Simulation summary

## zinc hafnium titanium nitride (Zn2HfTiN4) (Cc)
r2SCAN results
formation energy: -1.07 eV/atom

## ZnGa2GeN4 (I-42m), temperature: 300, mass of: N, mass: 10.0
Boltzmann equation in the hybrid HSE06, with N's mass set to 10 results
relative coherence contribution to the lattice thermal conductivity at 300 K (BTE, HSE06, mass of one element modified): 0.16 %
Γ_4ph/Γ_total of heat-carrying modes (300 K, BTE, HSE06, modified mass for one element): 3.3 %
50% heat accumulation mean free path Λ50 at 300 K from the Boltzmann transport equation (HSE06, mass substitution on one element): 345.0 nm
lattice thermal conductivity along the a axis at 300 K from the Boltzmann transport equation using HSE06, with the mass of one element altered: 101.22 W/m-K
lattice thermal conductivity along the b axis at 300 K from the Boltzmann transport equation in HSE06 with the atomic mass of one element changed: 101.22 W/m-K
lattice thermal conductivity along the c axis at 300 K (BTE, HSE06) with the atomic mass of one element altered: 106.74 W/m-K

## bismuth telluride (Bi9Te) (R3m)
r2SCAN+rVV10, from the optical spectrum results
Drude plasma frequency: 4.60 eV

## orthorhombic perovskite SmScO3
r2SCAN results
κ_lat along the a axis at 300 K from the phonon Boltzmann equation in r2SCAN: 4.47 W/m-K
lattice thermal cond. κ_latt ∥ b (T = 300 K, r2SCAN, Boltzmann eq.): 4.15 W/m-K
lattice contribution to the c-axis thermal conductivity at 300 K from Boltzmann transport theory at the r2SCAN level: 4.94 W/m-K
mean free path above which phonons carry half of the heat at 300 K (Boltzmann transport, r²SCAN): 62.3 nm
isotopically pure average lattice thermal conductivity at 300 K (r2SCAN, BTE): 4.58 W/m-K
proportion of heat-carrying phonon scattering due to four-phonon interactions in an r2SCAN BTE calculation at 300 K: 13.0 %

## lithium ruthenium nitride (LiRu7N) (Imm2), (010) face
r2SCAN results
γ_surf: 1.19 J m-2

## Be2AsN3 (Imm2), temperature: 300, bands: hse06, carriers: holes, doping: 19
perturbation theory (r2SCAN) results
high-frequency dielectric constant ε∞ used in the AMSET calculation: 4.9

## actinium arsenide (Ac4As3) (Pm-3m)
r2SCAN+rVV10 results
net magnetization: 0.00 μB/atom

## rutile-type MgH2, temperature: 300, bands: hse06, carriers: electrons, doping: 19
AMSET (r2SCAN's bands fitted to HSE06's, with spin-orbit coupling) results
POP share of the total electron scattering rate at 300 K (pure crystal): 60 %
inverse electron lifetime due to polar phonons in the impurity-free crystal at 300 K: 3.9 per ps
AMSET thermopower at n = 10¹⁹ cm⁻³ and T = 300 K: -317 uV/K

## strontium lutetium oxide (Sr3Lu4O9) (R32)
DD-r2SCANH with spin-orbit coupling results
difference between the lowest direct and fundamental band gaps (E_dir − Eg) in DD-r2SCANH: 0.00 eV

## BeGa2O4 (R-3)
HSE06 results
calculated E_gap: 5.00 eV

## Bi3S4Cl (P2_1/m)
r2SCAN results
calculated E_gap: 1.71 eV

## Ba4CaSnNb2O12 (R-3m)
Meep, on r2SCAN with the gap of HSE06 results
WGP extinction ratio at 193 nm: 36.4 dB
wire-grid transmission for the passed polarisation at 193 nm: 25 %

## Ga3AsS3 (R3m)
r2SCAN results
ε_elec from r2SCAN: 7.41

## BaCaLa2O2F6 (Pmma)
HSE06 results
calculated E_gap: 5.98 eV

## MgAlAsSe (R3m)
HSE06 results
calculated E_gap: 2.67 eV

## Ga2Ge2S7 (Imm2)
HSE06 results
calculated E_gap: 2.36 eV